With r2SCAN, we obtain for the v(Zr) defect in zircon-type ZrSiO₄ (charge -2, atom: O with 1 O at 1.49 Å, 1 Si at 1.71 Å and 1 Zr at 2.38 Å, 2.3 Å from the defect) a net Bader charge on O in the ground state of -0.85 e and a change in O Bader charge relative to the perfect crystal of 0.63 e.
With r2SCAN on r2SCAN+rVV10 geometries, we obtain for an O atom (in CHO2; bonded to C, and to Rh of the surface) of reacted HCOOH (split into CHO2 (on Rh) and H (on Rh)) on bare Rh(111) (coverage 1.01 per nm²) (remark: other products may be lower) an O Bader charge (ground state) of -1.11 e, a q_Bader(O) with the core hole (hole charge included) of -0.73 e and a ΔN_Bader of the adsorbate (core-hole state minus ground state, overestimates charge transfer) of 0.71.
Calculations on an O atom (in C3H9O3Si; bonded to O and C; accepting an H bond from O) of the adsorbed product of the step O-SiMe3* + O3 → O-SiMe2(OOOMe)* (earlier: SiMe3(NMe2) binds at O-H and loses NMe2 as HNMe2) on α-cristobalite SiO₂(101) slab with single (Q3) silanols at a coverage of 4.9 nm⁻² (coverage 0.61 × 10¹⁴ cm⁻²) with r2SCAN on r2SCAN+rVV10 geometries (remark: the product may have lower forms) yield an O Bader charge (ground state) of -0.58 e.
With r2SCAN, we obtain for the v(O)–N(O) complex in monoclinic HfO₂ (P2₁/c) (O site (4 × Hf, 2.14–2.25 Å), q = -1) a Bader atomic charge at a single O site (distance to defect centre: 5.3 Å) of -1.30 e.
Calculations on a surface O atom (bonded to 4 La; 1.0 Å below the adsorbate-free surface's top heavy atom) beside the adsorbed product of the step SiMe3(NMe2) → SiMe3* + NMe2* on clean h-La₂O₃(0001) surface (coverage 0.83 × 10¹⁴ cm⁻²) with r2SCAN on r2SCAN+rVV10 geometries (remark: the product may have lower forms) yield an O Bader charge (ground state) of -1.34 e.
Calculations on a surface O atom (bonded to 3 Mo, and to Al of the adsorbate; 0.1 Å above the adsorbate-free surface's top heavy atom) beside intact adsorbed AlEt3 on Mo(110) slab with a p(2×1) array of O adatoms in threefold-coordinated hollows (½ monolayer) (coverage 0.89 × 10¹⁴ cm⁻²) with r2SCAN on r2SCAN+rVV10 geometries (remark: at best metastable, as a reacted form is lower) yield an O Bader charge (ground state) of -1.32 e and a q_Bader(O) with the core hole (hole charge included) of -0.87 e.
With r2SCAN, we obtain for the O(N)–Mg(Si) complex in β-Si₃N₄ (P6₃/m) (charge -1, on the N site with 3 Si at 1.73 Å, atom: O with 2 Si at 1.68 to 1.69 Å and 1 Mg at 1.98 Å, part of the defect) a net Bader charge on O in the ground state of -1.67 e.
With r2SCAN on r2SCAN+rVV10 geometries, we obtain for an O atom (bonded to Mo; one of 2 alike) of intact adsorbed MoO2Cl2 on Si(100)-(2×1), with one OH and one H on each dimer, and every OH on the same side of the row (coverage 0.85 per nm²) (remark: at best metastable, as a reacted form is lower) an O Bader charge (ground state) of -0.82 e.
With r2SCAN on r2SCAN+rVV10 geometries, we obtain for an O atom (bonded to C and Si, and to Al of the surface) of intact adsorbed SiMe3(OMe) on amorphous Al2O3 with 7.2 OH per nm² (coverage 0.90 per nm²) (remark: one small patch, and a learned potential made the glass; the surface is metastable, as it has a lower form) an O Bader charge (ground state) of -1.42 e, a q_Bader(O) with the core hole (hole charge included) of -0.82 e and a ΔN_Bader of the adsorbate (core-hole state minus ground state, overestimates charge transfer) of 0.10.
With r2SCAN on r2SCAN+rVV10 geometries, we obtain for a surface O atom (bonded to Zn and Ga, and to Si of the adsorbate; 0.5 Å below the adsorbate-free surface's top heavy atom) beside reacted trisilylamine (split into H8NSi3 (on O) and H (on Ga)) on amorphous InGaZnO4 with 6.9 OH per nm² (coverage 0.86 per nm²) (remark: one small patch, and a learned potential made the glass; the surface is metastable, as it has a lower form; other products may be lower) an O Bader charge (ground state) of -1.48 e and a q_Bader(O) with the core hole (hole charge included) of -0.88 e.
With r2SCAN on r2SCAN+rVV10 geometries, we obtain for an O atom (bonded to 3 Ti of the surface) of reacted O3 (split into O (on Ti) and O2 (on Ti)) on (111) face of TiN with a full O adlayer, one-third H-capped, occupying the positions of the missing next N layer (coverage 1.08 × 10¹⁴ cm⁻²) (remark: an idealized termination; other products may be lower) an O Bader charge (ground state) of -1.23 e, a q_Bader(O) with the core hole (hole charge included) of -0.79 e and a ΔN_Bader of the adsorbate (core-hole state minus ground state, overestimates charge transfer) of 0.58.
Calculations on Oᵢ migration in CuAl₂ (I4/mcm) (highest saddle point along the three-dimensional migration path, O adjacent to 2 Al and 2 Cu) with r2SCAN yield an O Bader charge of -1.63 e and an O Bader volume of 11.7 Å3.